HSE06 predicts that a neutral P-site vacancy (VP) (site 4 of 4) in rhombohedral GaCu<sub>4</sub>P<sub>10</sub> (space group R3m, #160) (30-atom cell) has a density of states within about 0.4 eV of the Fermi level of 0.202 states/eV per atom. HSE06 gives a Ga substitutional on Pd (GaPd) in delafossite CoPdO<sub>2</sub> (space group R-3m, #166) (1 in 7) a density of states within about 0.4 eV of the Fermi level of 0.081 states/eV per atom. PBEsol predicts that a Gd substitutional on Ti (GdTi) in TiN (1 in 16) has a density of states within about 0.4 eV of the Fermi level of 0.389 states/eV per atom, a spin polarisation near the Fermi level of -0.54 %, a net spin moment of the cell of 6.811 μB and a largest spin moment on one atom of 6.602 μB. SOGGA gives a Nb substitutional on Zr (NbZr) (site 3 of 3) in tetragonal Ti<sub>3</sub>Zr<sub>5</sub>N<sub>8</sub> (space group P4/mmm, #123) (20% Nb) a density of states within about 0.4 eV of the Fermi level of 0.386 states/eV per atom. r2SCAN predicts that a Sb substitutional on Cu (SbCu) in NiAs-type CuSn (space group P6<sub>3</sub>/mmc, #194) (1 in 16) has a density of states within about 0.4 eV of the Fermi level of 0.344 states/eV per atom. PBEsol gives a neutral Al interstitial in IrAl5 (space group I4/mcm) (24-atom cell) a density of states within about 0.4 eV of the Fermi level of 0.256 states/eV per atom. HSE06 gives a neutral Sc-site vacancy (VSc) in trigonal Ga<sub>5</sub>PdSc<sub>3</sub> (space group P31m, #157) (27-atom cell) a density of states within about 0.4 eV of the Fermi level of 0.270 states/eV per atom. LDA gives tetragonal Al<sub>2</sub>NiNb (space group P4/mmm, #123) a density of states within about 0.4 eV of the Fermi level of 0.412 states/eV per atom. BEEF-vdW gives a Fe substitutional on Au (FeAu) in A15 AuTa<sub>3</sub> (1 in 8) a density of states within about 0.4 eV of the Fermi level of 1.073 states/eV per atom. LDA predicts that NiAs-type NiTe (space group P63/mmc) has a density of states within about 0.4 eV of the Fermi level of 0.620 states/eV per atom. r2SCAN+D3(BJ) predicts that a neutral Se-site vacancy (VSe) (site 2 of 2) in trigonal Pt<sub>2</sub>TiS<sub>2</sub>Se<sub>4</sub> (space group P-3m1, #164) (36-atom cell) has a density of states within about 0.4 eV of the Fermi level of 0.344 states/eV per atom. MVS predicts that orthorhombic Ga<sub>4</sub>PdPt<sub>3</sub>Ba<sub>2</sub> (space group C222, #21) has a density of states within about 0.4 eV of the Fermi level of 0.515 states/eV per atom.